DFT results

| Crystal | Symmetry | System | Functional | Remark | Result |
|---|---|---|---|---|---|
| V4Co4Si3Ge | P-43m | - | PBEsol | - | effective mass of electrons 0.35 m0 |
| NaGaH4 | Cmcm | - | HSE06 | doubtful: it includes the strain energy of another functional's geometry | E_form -0.13 eV/atom |
| IrAl2 | Immm | on the lattice of NiAl2 | r2SCAN | - | computed electronic band gap 0.00 eV |
| Cr3N2 | R-3m | - | r²SCAN+rVV10 | - | average volume per atom 9.7 Å³ per atom |
| Zn4Se3S | P-43m | - | PET-MAD-S 1.6 (machine-learned potential) | - | E_form -0.90 eV/atom |
| Ag2InAlTe2Se2 | P1 | - | r²SCAN50 | - | computed electronic band gap 3.95 eV |
| Si2CSn | Fmm2 | +1.5% biaxial strain in the (010) plane | PBEsol | - | average volume per atom 18.9 Å³ per atom |
| YInS3 | R3c | - | HSE06 | - | computed electronic band gap 2.54 eV |
| IrPt2Fe | Pmmm | - | HSE06 | not the ground state; doubtful | E_form -0.23 eV/atom |
| Sn3GeSi | R3m | +3.6% shear strain between [1-100] and [0001] | GFN1-xTB (tight binding) | without LO-TO splitting | highest optical phonon frequency at Γ 374 cm^-1 |
| Co2SbAsS2 | P21 | - | HISS | without LO-TO splitting | highest optical phonon frequency at Γ 422 cm^-1 |
| Zr4TiZn | P4/mmm | - | PET-OMat-S (machine-learned potential) | - | single-crystal elastic constant C44 49.44 GPa; polycrystalline Poisson's ratio ν (Hill average) 0.344; longitudinal wave velocity of the polycrystalline aggregate 4.527 km/s; transverse elastic wave velocity in the polycrystal 2.208 km/s; Debye temperature derived from elastic moduli 268.5 K |
| Sc2RuCo3 | R-3m | - | LDA | - | magnetic moment per atom 0.01 Bohr magnetons per atom |
| Ac2O3 | P-3m1 | - | r2SCAN | - | one-third of the trace of the high-frequency dielectric tensor 4.188; orientationally averaged refractive index in the long-wavelength limit 2.046; birefringence Δn (ne − no) 0.011 |
| CdIn2SiO6 | R3 | +2.25% biaxial strain in the (0001) plane | LDA | - | computed electronic band gap 1.11 eV |
| LaScPd2Ga2 | P-3m1 | - | vdW-DF2 | - | average volume per atom 21.9 Å³ per atom |
| ZrTiCu | P4/nmm | - | r2SCAN | - | cell length a 3.073 Å; lattice constant c 10.89 Å; density 6.543 g/cm^3; average nearest-neighbor distance 2.722 Å |
| Rb2InScS4 | P2/m | - | MACE-MPA-0 (machine-learned potential) | - | E_form -1.28 eV/atom |
| YPdZnSi2 | I-4m2 | - | PBEsol | - | near-Fermi-level density of states (DOS, window half-width ≈ 0.2 eV) 0.201 states/eV per atom; G_Hill 71.08 GPa; VRH Young's modulus 179.8 GPa; single-crystal elastic constant C11 203.3 GPa; single-crystal elastic constant C12 69.30 GPa; single-crystal elastic constant C13 95.03 GPa |
| SrTe | R3m | - | vdW-DF-cx | - | average volume per atom 36.8 Å³ per atom |
| Cd2Be5Te7 | R3m | - | r2SCAN | - | effective mass of electrons 0.40 m0 |
| BaSr3Mg2SbAs3 | Cm | - | r2SCAN | - | average bond length from Sb to its 2 closest atoms 2.956 Å; average bond length from As to its 2 closest atoms 2.756 Å |
| LaScCN2O2 | P3m1 | - | PBEsol | without LO-TO splitting | highest optical phonon frequency at Γ 2111 cm^-1 |
| CaSiAs2 | I-42d | - | MS-B86bl | - | E_form -0.58 eV/atom |